DFT results

## Ba2ZnSb2 in C2/c, monoclinic
PBEsol results
unit cell dimension a: 9.930 Å
cell parameter along the b axis: 14.05 Å
lattice constant c: 6.910 Å

## PbSn4Te5 in I4/mmm, tetragonal, (110) surface, film thickness 12.9 Å
PBE results
VBM depth below vacuum: 4.2 eV

## willemite-II trisilicon tetranitride in I-43d, cubic, neutral missing nitrogen atom (V_N), 28-atom simulation cell, N-rich chemical potentials
PBE+D4 results
E_form: 5.5 eV

## CdO (cadmium(II) oxide) in F-43m, cubic, indium atom occupying a cadmium lattice site (In_Cd), site fraction 1/16
optB86b-vdW results
calculated occupied-unoccupied gap: 0.000 eV

## LaIr3 in C2/m, monoclinic, neutral carbon at an interstitial site (C_i), 36-atom simulation cell, Ir-rich chemical potentials
PBE results
remark: doubtful: it includes the strain energy of another functional's geometry
E_form: 2.4 eV

## Na2TaNbO6 in R3
MACE-MPA-0 (machine-learned potential) results
volume per atom: 12 A^3/atom

## W2S3Se in P-6m2, Sb substituting for S (site 3 of 3), 1 in 18
PBE+D3(BJ) results
substitution energy E_sub: 2.8 eV

## akimotoite (magnesium metasilicate) in R-3, rhombohedral, gold atom occupying a magnesium lattice site (Au_Mg), site fraction 1/14
r2SCAN results
total magnetic moment per cell: 1 μB
maximum local spin moment: 0.455 μB